First-principles data

Ca3Nb2O8 (#88); r2SCAN; phonon mean free path at which the normalized cumulative κL reaches 0.5 (BTE with r2SCAN, T = 300 K): 13.1 nm; 4-phonon to total scattering rate ratio for heat-carrying modes (phonon BTE, r2SCAN, 300 K): 8.1 %
Y5CuTe4 (#87); r2SCAN; phonon mean free path at which the normalized cumulative κL reaches 0.5 (BTE with r2SCAN, T = 300 K): 24.4 nm; 4-phonon to total scattering rate ratio for heat-carrying modes (phonon BTE, r2SCAN, 300 K): 13.3 %
Mn7(PO4)6 (#2); r2SCAN; phonon mean free path at which the normalized cumulative κL reaches 0.5 (BTE with r2SCAN, T = 300 K): 1.4 nm; 4-phonon to total scattering rate ratio for heat-carrying modes (phonon BTE, r2SCAN, 300 K): 14.8 %
Na2VS2F (#164); r2SCAN+rVV10; phonon mean free path at which the normalized cumulative κL reaches 0.5 (BTE with r2SCAN, T = 300 K): 8.1 nm; 4-phonon to total scattering rate ratio for heat-carrying modes (phonon BTE, r2SCAN, 300 K): 16.9 %; κL enhancement of the isotopically pure crystal over natural abundance at 300 K in r2SCAN with van der Waals interactions: 0.36 %
GaGe2Bi (I-42d); r2SCAN+rVV10; phonon mean free path at which the normalized cumulative κL reaches 0.5 (BTE with r2SCAN, T = 300 K): 356.2 nm; 4-phonon to total scattering rate ratio for heat-carrying modes (phonon BTE, r2SCAN, 300 K): 10.9 %; κL enhancement of the isotopically pure crystal over natural abundance at 300 K in r2SCAN with van der Waals interactions: 1.52 %
ScNbN2 (P63/mmc); r2SCAN; phonon mean free path at which the normalized cumulative κL reaches 0.5 (BTE with r2SCAN, T = 300 K): 128.0 nm; 4-phonon to total scattering rate ratio for heat-carrying modes (phonon BTE, r2SCAN, 300 K): 3.1 %
Sr9Sn3N2 (#164); r2SCAN; phonon mean free path at which the normalized cumulative κL reaches 0.5 (BTE with r2SCAN, T = 300 K): 6.4 nm; 4-phonon to total scattering rate ratio for heat-carrying modes (phonon BTE, r2SCAN, 300 K): 16.2 %
fergusonite GdNbO4; r2SCAN; phonon mean free path at which the normalized cumulative κL reaches 0.5 (BTE with r2SCAN, T = 300 K): 19.9 nm; 4-phonon to total scattering rate ratio for heat-carrying modes (phonon BTE, r2SCAN, 300 K): 8.0 %
MgMnTe2 (#115); r2SCAN; phonon mean free path at which the normalized cumulative κL reaches 0.5 (BTE with r2SCAN, T = 300 K): 274.9 nm; 4-phonon to total scattering rate ratio for heat-carrying modes (phonon BTE, r2SCAN, 300 K): 27.4 %
Ba6Ga2O (#14); r2SCAN; phonon mean free path at which the normalized cumulative κL reaches 0.5 (BTE with r2SCAN, T = 300 K): 24.2 nm; 4-phonon to total scattering rate ratio for heat-carrying modes (phonon BTE, r2SCAN, 300 K): 10.8 %
Y5AuTe4 (#87); r2SCAN+rVV10; phonon mean free path at which the normalized cumulative κL reaches 0.5 (BTE with r2SCAN, T = 300 K): 27.7 nm; 4-phonon to total scattering rate ratio for heat-carrying modes (phonon BTE, r2SCAN, 300 K): 10.8 %
Ba2V2O7 (#2); r2SCAN; phonon mean free path at which the normalized cumulative κL reaches 0.5 (BTE with r2SCAN, T = 300 K): 11.9 nm; 4-phonon to total scattering rate ratio for heat-carrying modes (phonon BTE, r2SCAN, 300 K): 13.5 %
SrAl4O7 (Pnma); r2SCAN; phonon mean free path at which the normalized cumulative κL reaches 0.5 (BTE with r2SCAN, T = 300 K): 3.2 nm; 4-phonon to total scattering rate ratio for heat-carrying modes (phonon BTE, r2SCAN, 300 K): 9.4 %
GdScS3 (#62); r2SCAN; phonon mean free path at which the normalized cumulative κL reaches 0.5 (BTE with r2SCAN, T = 300 K): 19.8 nm; 4-phonon to total scattering rate ratio for heat-carrying modes (phonon BTE, r2SCAN, 300 K): 14.8 %
K2MnS2 (#72); r2SCAN+rVV10; phonon mean free path at which the normalized cumulative κL reaches 0.5 (BTE with r2SCAN, T = 300 K): 13.6 nm; 4-phonon to total scattering rate ratio for heat-carrying modes (phonon BTE, r2SCAN, 300 K): 11.4 %
Sc3SbTe3 (I4132); r2SCAN; phonon mean free path at which the normalized cumulative κL reaches 0.5 (BTE with r2SCAN, T = 300 K): 76.6 nm; 4-phonon to total scattering rate ratio for heat-carrying modes (phonon BTE, r2SCAN, 300 K): 6.1 %
AlAsO3 (#148); r2SCAN+rVV10; phonon mean free path at which the normalized cumulative κL reaches 0.5 (BTE with r2SCAN, T = 300 K): 166.3 nm; directionally averaged lattice thermal conductivity κl at 300 K for a monoisotopic composition (Peierls–Boltzmann equation, r2SCAN): 38.32 W/(m K); 4-phonon to total scattering rate ratio for heat-carrying modes (phonon BTE, r2SCAN, 300 K): 1.9 %
BaZn2(AsO4)2 (#14); r2SCAN; phonon mean free path at which the normalized cumulative κL reaches 0.5 (BTE with r2SCAN, T = 300 K): 20.9 nm; 4-phonon to total scattering rate ratio for heat-carrying modes (phonon BTE, r2SCAN, 300 K): 32.9 %
ZrTi3In2N2 (P3m1); r2SCAN; phonon mean free path at which the normalized cumulative κL reaches 0.5 (BTE with r2SCAN, T = 300 K): 35.6 nm; 4-phonon to total scattering rate ratio for heat-carrying modes (phonon BTE, r2SCAN, 300 K): 6.0 %
Sc4Te5Se (#12); r2SCAN; phonon mean free path at which the normalized cumulative κL reaches 0.5 (BTE with r2SCAN, T = 300 K): 25.0 nm; 4-phonon to total scattering rate ratio for heat-carrying modes (phonon BTE, r2SCAN, 300 K): 7.0 %
La6IrO12 (#148); r2SCAN; phonon mean free path at which the normalized cumulative κL reaches 0.5 (BTE with r2SCAN, T = 300 K): 37.8 nm; 4-phonon to total scattering rate ratio for heat-carrying modes (phonon BTE, r2SCAN, 300 K): 4.8 %
Er2CTe (#194); r2SCAN+rVV10; phonon mean free path at which the normalized cumulative κL reaches 0.5 (BTE with r2SCAN, T = 300 K): 20.6 nm; 4-phonon to total scattering rate ratio for heat-carrying modes (phonon BTE, r2SCAN, 300 K): 11.9 %; κL enhancement of the isotopically pure crystal over natural abundance at 300 K in r2SCAN with van der Waals interactions: 6.16 %
18R-SnSe2 (R-3m); r2SCAN+rVV10; phonon mean free path at which the normalized cumulative κL reaches 0.5 (BTE with r2SCAN, T = 300 K): 27.0 nm; directionally averaged lattice thermal conductivity κl at 300 K for a monoisotopic composition (Peierls–Boltzmann equation, r2SCAN): 6.30 W/(m K); 4-phonon to total scattering rate ratio for heat-carrying modes (phonon BTE, r2SCAN, 300 K): 5.5 %; κL enhancement of the isotopically pure crystal over natural abundance at 300 K in r2SCAN with van der Waals interactions: 2.2 %
CuGeAsTe (#160); r2SCAN; phonon mean free path at which the normalized cumulative κL reaches 0.5 (BTE with r2SCAN, T = 300 K): 66.0 nm; 4-phonon to total scattering rate ratio for heat-carrying modes (phonon BTE, r2SCAN, 300 K): 11.5 %; increase in κL from natural abundance to isotopically pure at 300 K in r2SCAN: 2.9 %